Crystal  System  Functional  Remark  Log10 of the rate constant in cm³ molecule⁻¹ s⁻¹ (100 °C, high-pressure limit)  Log10 of the rate constant in cm³ molecule⁻¹ s⁻¹ (200 °C, high-pressure limit)  Log10 of the rate constant in cm³ molecule⁻¹ s⁻¹ (300 °C, high-pressure limit)  Log10 of the rate constant in cm³ molecule⁻¹ s⁻¹ (400 °C, high-pressure limit)
MoOCl<sub>3</sub> + SiH<sub>2</sub> → MoO(SiH<sub>2</sub>Cl)Cl<sub>2</sub> (insertion, gas phase)  -  transition-state theory with Eckart tunneling on CCSD(T)//ωB97X-D3(BJ)  the same calculation in ωB97M-V missed its lab check on rates; in ωB97M-V at 300 °C it's limited by collisions, so only an upper bound; overstated, as the saddle lies below the reactants; may be far slower at low pressure; its basis overbinds saddles with such heavy atoms, so the barrier is probably too low  -9.4  -9.3  -9.3  -9.2
gas-phase ligand exchange Mo(CH2CHCH2)Cp(CO)2 + AlH3 → MoH(CH2CHCH2)(CO)2 + AlH2Cp  -  transition-state theory with Eckart tunneling on r2SCAN-D4//ωB97X-D3(BJ)  not checked against measurements; in ωB97M-V at 300 °C it's limited by the products' separation, so only an upper bound  -32.9  -27.2  -23.5  -20.9
ligand-exchange pathway from SiF₄ + AlCl₃ to SiClF₃ + AlCl₂F in the gas phase  -  transition-state theory with Eckart tunneling on ωB97M-V//ωB97X-D3(BJ)  not checked against measurements  -17.5  -16.8  -16.3  -16.0
gas-phase reaction WCl5 + Si(OOH)(OSiH3)3 → W(OOSi(OSiH3)3)Cl4 + HCl  second reactant: a molecular model of a hydroperoxide; surface modeled: silica  transition-state theory with Eckart tunneling on r2SCAN-D4//ωB97X-D3(BJ)  not checked against measurements; strong spin-orbit coupling is left out  -15.1  -15.4  -15.5  -15.6
gas-phase ligand exchange NiCp2 + AlH3 → NiHCp + AlH2Cp  -  transition-state theory with Eckart tunneling on PW6B95-D3(BJ)//ωB97X-D3(BJ)  not checked against measurements; in ωB97M-V at 300 °C it's limited by the products' separation, so only an upper bound; overstated, as the saddle lies below the reactants  -17.9  -15.5  -13.9  -13.0
gas-phase reaction MoOF4 + cyclo[OSiH2OSiH2OSiH2OSiH2] → MoO(OSiH2OSiH2OSiH2OSiH2F)F3  second reactant: a molecular model of a siloxane ring of four Si; surface modeled: silica  transition-state theory with Eckart tunneling on r2SCAN-D4//ωB97X-D3(BJ) (ωB97X-V for some structures)  not checked against measurements  -18.9  -18.1  -17.5  -17.1
silyl-transfer reaction Ga(CH<sub>3</sub>)<sub>3</sub> + SiHCl<sub>3</sub> → Ga(SiCl<sub>3</sub>)(CH<sub>3</sub>)<sub>2</sub> + CH<sub>4</sub> in the gas phase  -  transition-state theory with Eckart tunneling on ωB97M-V//ωB97X-D3(BJ)  not checked against measurements  -33.1  -29.3  -26.7  -24.9
the gas-phase silylation MoO2(acac)2 + SiH4 → MoO2(SiH3)(acac) + Hacac  Hacac: acetylacetone (enol), acac: acetylacetonate  transition-state theory with Eckart tunneling on PW6B95-D3(BJ)//ωB97X-D3(BJ) (ωB97X-V for some structures)  not checked against measurements  -40.3  -34.7  -30.9  -28.3
ligand redistribution SiF<sub>4</sub>(g) + Al(CH<sub>3</sub>)<sub>3</sub>(g) → SiF<sub>3</sub>CH<sub>3</sub>(g) + Al(CH<sub>3</sub>)<sub>2</sub>F(g)  -  transition-state theory with Eckart tunneling on r2SCAN-D4//ωB97X-D3(BJ)  not checked against measurements  -17.6  -16.9  -16.4  -16.0
the gas-phase protolysis MoO2Br2 + N2H4 → MoO2(NH2NH)Br + HBr  -  transition-state theory with Eckart tunneling on r2SCAN-D4//ωB97X-D3(BJ)  the same calculation in ωB97M-V missed its lab check on rates  -15.3  -15.3  -15.2  -15.2
ligand redistribution SiF<sub>4</sub>(g) + Si<sub>2</sub>H<sub>6</sub>(g) → SiHF<sub>3</sub>(g) + SiH<sub>3</sub>SiH<sub>2</sub>F(g)  -  transition-state theory with Eckart tunneling on CCSD(T)//ωB97X-D3(BJ)  not checked against measurements  -39.9  -34.3  -30.7  -28.1
the gas-phase protolysis TiBr4 + N2H4 → Ti(NH2NH)Br3 + HBr  -  transition-state theory with Eckart tunneling on CCSD(T)//ωB97X-D3(BJ)  the same calculation in ωB97M-V missed its lab check on rates; one step's saddle wasn't found in DFT; its basis overbinds saddles with such heavy atoms, so the barrier is probably too low  -13.5  -13.6  -13.6  -13.6
gas-phase reaction Cu(dmap)2 + H → Cu(CH<sub>3</sub>N(CH<sub>3</sub>)CHCH(CH<sub>3</sub>)O)(dmap) + H<sub>2</sub>  dmap: 1-dimethylamino-2-propoxide  transition-state theory with Eckart tunneling on PBE0-D3(BJ)//ωB97X-D3(BJ)  not checked against measurements  -11.9  -11.7  -11.5  -11.3
gas-phase F/N(CH<sub>3</sub>)<sub>2</sub> exchange between MoF<sub>6</sub> and Al(N(CH<sub>3</sub>)<sub>2</sub>)3 yielding Mo(N(CH<sub>3</sub>)<sub>2</sub>)F<sub>5</sub> and Al(N(CH<sub>3</sub>)<sub>2</sub>)2F  -  transition-state theory with Eckart tunneling on ωB97M-V//ωB97X-D3(BJ)  not checked against measurements; overstated, as the saddle lies below the reactants  -14.1  -14.2  -14.2  -14.2
gas-phase protolysis Ir(Me-amd)(CO)2 + N2H4 → Ir(NH2NH)(CO)2 + HMe-amd  HMe-amd: N,N'-dimethylacetamidine, Me-amd: N,N'-dimethylacetamidinate  transition-state theory with Eckart tunneling on ωB97M-V//ωB97X-D3(BJ)  this method missed its lab check on rates; overstated, as the saddle lies below the reactants  -16.9  -15.1  -14.4  -14.3
the gas-phase ligand exchange MoF6 + SiH2Cl2 → MoHF5 + SiHCl2F  -  transition-state theory with Eckart tunneling on PBE0-D3(BJ)//ωB97X-D3(BJ)  not checked against measurements  -26.5  -24.0  -22.4  -21.2
silyl-transfer reaction SnCl<sub>4</sub> + SiH<sub>2</sub>Cl<sub>2</sub> → Sn(SiHCl<sub>2</sub>)Cl<sub>3</sub> + HCl in the gas phase  -  transition-state theory with Eckart tunneling on CCSD(T)//ωB97X-D3(BJ)  not checked against measurements; its basis overbinds saddles with such heavy atoms, so the barrier is probably too low  -44.4  -38.1  -33.9  -30.9
gas-phase ligand exchange IrCp(CO)2 + AlCl3 → IrCl(CO)2 + AlCpCl2  -  transition-state theory with Eckart tunneling on PBE0-D3(BJ)//ωB97X-D3(BJ)  not checked against measurements; in ωB97M-V at 300 °C it's limited by the products' separation, so only an upper bound; one step's saddle wasn't found in DFT; the pair may be trapped as a complex  -27.6  -23.4  -20.7  -18.8
formation of WOCl<sub>3</sub> and CH<sub>3</sub>Cl from WOCl<sub>4</sub> and CH<sub>3</sub> via gas-phase abstraction  -  transition-state theory with Eckart tunneling on PBE0-D3(BJ)//ωB97X-D3(BJ)  not checked against measurements; strong spin-orbit coupling is left out  -12.2  -12.2  -12.2  -12.1
gas-phase ligand exchange Ru(C2H5)Cp(CO)2 + AlH3 → RuH(C2H5)(CO)2 + AlH2Cp  -  transition-state theory with Eckart tunneling on r2SCAN-D4//ωB97X-D3(BJ)  not checked against measurements  -19.9  -18.5  -17.6  -17.0
gas-phase oxidative addition MoHCp(CO)2 + NH3 → MoH2(NH2)Cp(CO)2  -  transition-state theory with Eckart tunneling on ωB97M-V//ωB97X-D3(BJ)  this method missed its lab check on rates; may be far slower at low pressure; the pair may be trapped as a complex  -17.9  -17.1  -16.4  -15.9
the gas-phase ligand exchange Ru(C2H5)Cp(CO)2 + Al(CH3)3 → Ru(CH3)Cp(CO)2 + Al(C2H5)(CH3)2  -  transition-state theory with Eckart tunneling on PBE0-D3(BJ)//ωB97X-D3(BJ)  not checked against measurements; a lower saddle may exist  -34.5  -30.6  -28.0  -26.2
gas-phase reaction Hf(CH3)2Cp2 + cyclo[CH2SiH2CH2SiH2] → Hf(CH2SiH2CH2SiH2(cyclo[CHCHCHCHCH]))(CH3)2Cp  second reactant: a molecular model of a carbosilane ring of two Si; surface modeled: a low-k organosilicate  transition-state theory with Eckart tunneling on PW6B95-D3(BJ)//ωB97X-D3(BJ)  not checked against measurements; another of the model's groups binds in the highest saddle, which may lie too low; part of the path wasn't followed, so the barrier may be higher  -43.4  -37.7  -33.9  -31.2
gas-phase reaction MoO2Br2 + SiF(OH)(OSiH3)2 → MoO(OSiF(OSiH3)2)(OH)Br2  second reactant: a molecular model of a silanol beside a fluoride; surface modeled: silica  transition-state theory with Eckart tunneling on PBE0-D3(BJ)//ωB97X-D3(BJ)  not checked against measurements  -25.1  -23.6  -22.6  -21.8